Computed values

formula  symmetry  case  functional  result  measured
LaLuSe3  Cmcm  start: r²SCAN  GW (G0W0@r2SCAN)  calculated band gap 1.6 eV  -
MnCo  P4/nmm  -  DFT (r2SCAN)  largest atomic moment 3.47 μB; magnetisation 0.00 T; size of the spin polarisation at Fermi level 0.00 %; lead of parallel spins over the best other order -124 meV per magnetic atom  -
cubic Ni₁₂Pd₄B  Im3̄m  -  DFT (r2SCAN)  formation energy 0.0 eV/atom  -
orthorhombic KMnO₄  Pnma  -  r2SCAN+rVV10  density 2.92 g/cm³; cohesive energy 4.22 eV/atom  density 2.7 g/cm³ (given as specific gravity), cohesive energy 2203.8 kJ/mol (298 K)
monoclinic AcAsS  P2₁/m  elements: metals  DFT (r2SCAN)  energy of the cheapest swap of two unlike atoms 5.03 eV  -
cubic PbTh₃O₈  I4̄3m  -  DFT (r2SCAN)  density 9.94 g/cm³; energy above competing phases 73 meV/atom; cohesive energy 6.93 eV/atom  -
cubic BaMg₄Te₅  P2₁3  -  r2SCAN+rVV10, with faces that a learned potential relaxed and DFT didn't  formation energy of a 5 nm particle, from slabs that a learned potential relaxed and DFT didn't -1.074 eV per atom  -
trigonal Sr₃IrO₆  P3̄1c  -  DFT (r2SCAN)  net magnetic moment 0.0 μB/atom  -